Calculated properties

crystal, case, theory, remark, initial-state In 1s core-level binding energy shift relative to the In average in the defect-free film [eV], "In 1s BE shift (initial state only, same atom, defective minus pristine) [eV]"
"indium gallium oxide (amorphous, 2 In per 1 Ga)", "In atom (bonded to 6 O; 3.63 Å from the defect) at an O vacancy (charge +2; the missing O was bonded to 2 In and 1 Ga; nearest metals Ga at 1.9 Å, In at 2.5 Å, In at 2.8 Å, In at 3.2 Å and In at 3.6 Å)", r2SCAN, "not checked against measurements; a learned potential made the glass; includes a lasting rearrangement of the glass; without the cell's charged background, about 0.2 eV higher per unit of positive charge; with the core hole its sign may differ", -0.70, -0.16
amorphous InGaZnO_x (In/Ga/Zn molar ratio 2/1/3), "In atom (bonded to 4 O and 1 H; to 4 O without the defect; 1.96 Å from the defect) at interstitial H (charge -1; as H on metal; nearest metals In at 1.9 Å, In at 2.0 Å, In at 3.0 Å, Zn at 3.5 Å and Zn at 3.6 Å)", r2SCAN, "not checked against measurements; a learned potential made the glass; usually not the lowest form at this charge; includes a lasting rearrangement of the glass; without the cell's charged background, about 0.2 eV higher per unit of positive charge; with the core hole its sign may differ", 0.03, -0.24
amorphous InGaZnO_x (In/Ga/Zn molar ratio 4/1/1), "In atom (bonded to 6 O; to 5 O without the defect; 3.60 Å from the defect) at interstitial H (charge -1; as H on metal; nearest metals Zn at 1.7 Å, In at 1.9 Å, In at 3.1 Å, Zn at 3.2 Å and In at 3.2 Å)", r2SCAN, "not checked against measurements; a learned potential made the glass; usually not the lowest form at this charge; without the cell's charged background, about 0.2 eV higher per unit of positive charge; with the core hole its sign may differ", 0.27, 0.17
amorphous In-Zn oxide (In:Zn = 1:1), "In atom (bonded to 5 O; to 6 O without the defect; 2.60 Å from the defect) at an O vacancy (charge +2; the missing O was bonded to 4 In; nearest metals In at 2.6 Å, In at 2.7 Å, In at 2.7 Å, In at 2.8 Å and Zn at 3.4 Å)", r2SCAN, "not checked against measurements; a learned potential made the glass; includes a lasting rearrangement of the glass; without the cell's charged background, about 0.2 eV higher per unit of positive charge; with the core hole its sign may differ", 0.40, 0.31
In2O3 (amorphous), "In atom (with a share of the trapped electrons; neighbours O at 2.08, 2.08, 2.19 and 2.25 Å; nearest metal In at 2.88 Å; 1.7 Å from the defect) at an O vacancy (charge 0; the missing O was bonded to 4 In; nearest metals In at 1.7 Å, In at 2.2 Å, In at 2.3 Å, In at 2.6 Å and In at 3.8 Å)", r2SCAN, not checked against measurements; a learned potential made the glass; it may ionize in a larger cell; includes a lasting rearrangement of the glass; with the core hole its sign may differ, 0.24, 0.53
amorphous InGaZnO_x (In/Ga/Zn molar ratio 1/2/1), "In atom (bonded to 5 O; 3.99 Å from the defect) at an O vacancy (charge 0; the missing O was bonded to 1 In, 1 Ga and 1 Zn; nearest metals Ga at 1.7 Å, In at 1.8 Å, Zn at 1.9 Å, Ga at 3.7 Å and In at 4.0 Å)", r2SCAN, not checked against measurements; a learned potential made the glass; with the core hole its sign may differ, 0.25, 0.12
amorphous In-Ga-Zn oxide (In:Ga:Zn = 10:1:1), "In atom (bonded to 6 O; 3.74 Å from the defect) at interstitial H (charge -1; as H on metal; nearest metals In at 1.9 Å, In at 2.2 Å, Ga at 2.9 Å, Zn at 2.9 Å and In at 3.1 Å)", r2SCAN, "not checked against measurements; a learned potential made the glass; usually not the lowest form at this charge; without the cell's charged background, about 0.2 eV higher per unit of positive charge; with the core hole its sign may differ", -0.36, 0.09
"indium gallium oxide (amorphous, 3 In per 1 Ga)", "In atom (with a share of the trapped electrons; neighbours O at 2.12, 2.15, 2.19 and 2.23 Å; nearest metal In at 2.91 Å; 5.06 Å from the defect) at an O vacancy holding one H (charge -1; as H on metal; the missing O was bonded to 3 In and 1 Ga; nearest metals In at 1.9 Å, In at 2.0 Å, Ga at 2.1 Å, In at 2.7 Å and Ga at 3.7 Å)", r2SCAN, "not checked against measurements; a learned potential made the glass; it may ionize in a larger cell; metals trap two of the electrons, and in HSE06 such forms are almost never as stable as charge +1; without the cell's charged background, about 0.2 eV higher per unit of positive charge; with the core hole its sign may differ", 0.29, 0.22